| Formula | Case | Method | min. Si-O bond distance [angstrom] | Si-O bond length (max) [angstrom] |
|---|---|---|---|---|
| α-cristobalite SiO2(101) with 4.9 single silanols per nm² | surface Si atom (bonded to 4 O; 2.9 Å below the surface's top heavy atom; one of 4 alike) | r2SCAN+rVV10 | 1.61 | 1.62 |